Simulation summary

Ge2Sb2S5, 2D slab, bilayer, parallel stacking, S over Sb by PBE0@PBE → ionization potential 5.87 eV
zirconium disulphide, 2D slab, 2L, parallel orientation, S eclipsing S by rSCAN → ionization potential 6.75 eV
PtS2, sheet by HSE06@PBE → ionization potential 6.99 eV
SnBiSbTe4, 2D slab, 2L, parallel orientation, Te eclipsing Te by PW91 → ionization potential 4.80 eV
PtSeTe, sheet, two layers, parallel, Te over Se by PBE (remark: doubtful) → ionization potential 5.52 eV
molybdenum(IV) selenide, 2D slab, 2L, parallel orientation, Se eclipsing Se by PBE → ionization potential 5.27 eV
diantimony triselenide, 2D slab, bilayer, parallel stacking, Se over Sb by PBE+D3(BJ) → ionization potential 5.16 eV
indium(II) selenide, 2D slab, 2L, parallel orientation, Se eclipsing Se by PBE+D3(BJ) → ionization potential 5.73 eV
hafnium(IV) selenide, 2D slab, bilayer, one layer rotated by 180°, Se directly above Hf by PBE+D3(BJ) → ionization potential 6.08 eV
stannic sulfide, 2D slab, bilayer, parallel stacking, S over Sn by LDA → ionization potential 6.90 eV
BiSbSeTe2, sheet, two layers, parallel, Te over Te by optB86b-vdW (remark: doubtful) → ionization potential 5.06 eV
PtSSe, sheet, two layers, parallel, Se over S by PBE+D3(BJ) (remark: doubtful) → ionization potential 6.26 eV
SnBiSbS4, 2D slab, bilayer, parallel stacking, S over Sb by rev-vdW-DF2 (remark: doubtful) → ionization potential 5.94 eV
GaSe, sheet, two layers, turned 180°, Se over Se by PBE+D3(BJ) → ionization potential 5.57 eV
plumbous iodide, 2D slab by HSE03 → ionization potential 6.77 eV
Bi2Te2Se, 2D slab by PBE+D3 → ionization potential 5.44 eV